Calculated properties

We ran r2SCAN meta-GGA on Ba5InGe2 (I4/mcm) and found that its per-atom electron population of the occupied Ge(4s) states is 1.7, its occupied Ge 4s band center relative to the Fermi level is -7.51 eV, its per-atom electron population of the occupied Ge(4p) states is 4.0 and its occupied Ge 4p band center relative to the Fermi level is -1.33 eV. We ran r²SCAN+rVV10 on C12H17NO2S4 (P-1) and found that its per-atom electron population of the occupied C(2p) states is 3.0, its normalized first moment of the occupied C 2p projected density of states about the VBM is -5.01 eV, its per-atom electron population of the occupied H(1s) states is 0.7, its normalized first moment of the occupied H 1s projected density of states about the VBM is -5.54 eV, its per-atom electron population of the occupied O(2p) states is 4.8 and its normalized first moment of the occupied O 2p projected density of states about the VBM is -3.50 eV. We ran r2SCAN meta-GGA on InCaLi₂ (Fm-3m) and found that its per-atom electron population of the occupied In(5s) states is 1.5, its occupied In 5s band center relative to the Fermi level is -5.11 eV, its per-atom electron population of the occupied In(5p) states is 3.6 and its occupied In 5p band center relative to the Fermi level is -0.98 eV. We ran r²SCAN+rVV10 on Bi₂CeLi (P4/nmm) and found that its per-atom electron population of the occupied Ce(5d) states is 2.1, its per-atom electron population of the occupied Ce(4f) states is 1.2, its occupied Ce 4f band center relative to the Fermi level is -0.30 eV, its per-atom electron population of the occupied Bi(6s) states is 1.7, its occupied Bi 6s band center relative to the Fermi level is -10.43 eV and its per-atom electron population of the occupied Bi(6p) states is 3.6. When InLi₂SbBr₆ (R-3) is calculated with r²SCAN+rVV10, the per-atom electron population of the occupied In(5s) states is 1.9, the normalized first moment of the occupied In 5s projected density of states about the VBM is -2.79 eV, the per-atom electron population of the occupied In(5p) states is 0.8, the per-atom electron population of the occupied Sb(5s) states is 2.0, the normalized first moment of the occupied Sb 5s projected density of states about the VBM is -8.35 eV and the per-atom electron population of the occupied Sb(5p) states is 2.1. We ran r²SCAN+U on kamchatkite (KCu₃O₉S₂Cl) (Pnma) and found that its per-atom electron population of the occupied Cl(3p) states is 5.6, its normalized first moment of the occupied Cl 3p projected density of states about the VBM is -1.91 eV, its per-atom electron population of the occupied O(2p) states is 5.0 and its normalized first moment of the occupied O 2p projected density of states about the VBM is -3.35 eV. We ran r2SCAN meta-GGA on InAg₄ (I4/m) and found that its per-atom electron population of the occupied Ag(4d) states is 9.8, its occupied Ag 4d band center relative to the Fermi level is -5.00 eV, its per-atom electron population of the occupied In(5s) states is 1.4, its occupied In 5s band center relative to the Fermi level is -5.94 eV, its per-atom electron population of the occupied In(5p) states is 2.7 and its occupied In 5p band center relative to the Fermi level is -3.24 eV. We ran r2SCAN meta-GGA on Li4Pd3Si (R32) and found that its per-atom electron population of the occupied Pd(4d) states is 9.5, its occupied Pd 4d band center relative to the Fermi level is -3.17 eV, its per-atom electron population of the occupied Si(3p) states is 3.0 and its occupied Si 3p band center relative to the Fermi level is -3.76 eV.